| Crystal | Space group | Method | Result |
|---|---|---|---|
| trigonal CrRh₃Ga₂ | P3̄m1, no. 164 | DFT (r2SCAN) | volume 13.6 Å³/atom |
| monoclinic Pb(XeF₂)₃(PF₆)₂ | C2/m, no. 12 | r2SCAN+rVV10 | energy of formation -2.04 eV/atom |